First-principles data

BaCu2As2 in I4/mmm, (100) surface, 4.2 Å film by PBEsol -> mean distance to the nearest neighbour 2.530 Å, distance between the film's outermost nuclei 2.101 Å, shortest distance between two atoms 2.383 Å
RuNi in P4/mmm, (110) slab, 7.2 Å slab by r2SCAN (remark: doubtful: it includes the strain energy of another functional's geometry) -> surface energy 2.84 J/m²
RbAu4In6 in P-6m2 by LDA (remark: doubtful) -> density of states within about 0.4 eV of the Fermi level 0.322 states/eV per atom
ordered Sn0.25Ge0.75O2 in P2/m by PBE -> density 6.166 g/cm³, mean distance to the nearest neighbour 1.936 Å, lattice constant a 4.559 Å, lattice constant b 2.996 Å, lattice constant c 9.160 Å, β of the conventional cell 90.35 °
CoFe, (100) film, about 8 Å thick by r2SCAN (remark: doubtful) -> spin polarisation near the Fermi level -54.46 %
MoNbS4 in Cm, isolated sheet, thickness 1 layer by r2SCAN+rVV10 -> calculated band gap 0.00 eV
RuNbO4 in Cmmm, (010) surface, 9.9 Å film by PBEsol -> mean distance to the nearest neighbour 1.956 Å, distance between the film's outermost nuclei 9.028 Å, shortest distance between two atoms 1.913 Å
AlNaGe in P4/nmm by LDA -> density of states within about 0.4 eV of the Fermi level 0.169 states/eV per atom
rutile VO2 in P42/mnm by PBEsol -> lattice constant a 4.539 Å, lattice constant c 2.808 Å [observed: a = 4.54 Å (rutile, X-ray diffraction)]
WC-type NbN in P-6m2, (11-20) slab, 7.4 Å slab by PBE -> surface energy 2.86 J/m²
EuS in Fm-3m by HSE03 -> net magnetic moment 3.50 μB per atom [observed: saturation moment per atom = 3.44 μB (rock-salt)]
AlFeBi2O6 in R3, Ge_Al, site fraction 1/4 by PBEsol -> lattice constant a 5.500 Å, lattice constant c 13.54 Å, mean distance from the doped site to its 6 nearest neighbours 1.918 Å, change in volume per atom 0.883 %
CdPbSeTe in R3m by PBEsol -> lattice constant a 4.272 Å, lattice constant c 20.82 Å
ordered In0.5Al1.5O3 in R3, Sn_Al (site 1 of 3), site fraction 1/12 by PBEsol -> calculated widest gap near the Fermi level 3.115 eV, calculated gap between filled and empty levels 0.000 eV
ordered InP0.5Sb0.5 in R3m, (11-20) slab, 4.4 Å slab by LDA -> electron affinity 3.64 eV
Zn4SnGeSi2N8 in P1 by PBE -> volume 11.7 Å³ per atom
PtSnHfSe6 in P3m1, Bi_Sn, site fraction 1/4 by PBE+D3(BJ) -> lattice constant a 3.790 Å, lattice constant c 16.93 Å, mean distance from the doped site to its 6 nearest neighbours 2.837 Å, change in volume per atom 0.571 %
Si2CGe in R3m, neutral Si-on-Ge antisite (site 1 of 2), 32-atom cell by PBEsol -> density of states within about 0.4 eV of the Fermi level 0.205 states/eV per atom
Ga2InN3 in P6_3mc, Zn_In, site fraction 1/6 by MACE-MPA-0 (machine-learned potential) -> substitution energy -0.10 eV
ordered InSb0.25P0.75 in P-43m by PBEsol (remark: doubtful) -> shear modulus (Hill average) 19.57 GPa, Young's modulus (Hill average) 52.81 GPa, highest zone-centre vibration of the computed cell 294.9 cm⁻¹, Poisson's ratio (Hill average) 0.349, Vickers hardness (empirical estimate) 2.955 GPa, longitudinal speed of sound in a polycrystal 4.082 km/s
InS, Te_S in a sheet, site fraction 1/18 by PET-OMat-S (machine-learned potential) -> substitution energy 0.47 eV
NiPtSi2 in Pmc2_1 by PBEsol (remark: doubtful: it includes the strain energy of another functional's geometry) -> formation energy -0.66 eV per atom
GaIn3Se3S in Cm, isolated sheet, thickness 1 layer by PBE+D3(BJ) (remark: doubtful) -> ionization potential 5.94 eV
FeZr2 in I4/mcm, Co_Fe, site fraction 1/8 by r2SCAN -> lattice constant a 6.233 Å, lattice constant c 5.733 Å, mean distance from the doped site to its 10 nearest neighbours 2.738 Å, change in volume per atom 0.018 %